First-principles data

DFT (r2SCAN) run on IrNi2Sb [P4/mmm], Mössbauer hyperfine parameters of 193Ir finished: ΔE_Q(Ir) = -3.55 mm/s, electric field gradient (EFG) V_zz at iridium nuclei = -23.0 ×10²¹ V/m², EFG asymmetry parameter η at the Ir site = 0.00
DFT (r2SCAN) run on GaIr2Zr2 [Immm], Mössbauer hyperfine parameters of 193Ir finished: ΔE_Q(Ir) = 4.21 mm/s, electric field gradient (EFG) V_zz at iridium nuclei = 25.0 ×10²¹ V/m², EFG asymmetry parameter η at the Ir site = 0.76
r2SCAN+U+rVV10 run on IrMn2Br8 [C2/m] finished: magnetic moment = 0.82 Bohr magnetons per atom
r2SCAN+rVV10 run on tungsten disulfide monolayer/silver(100) interface finished: vacuum-level shift ΔE_vac upon sheet adsorption = 0.116 eV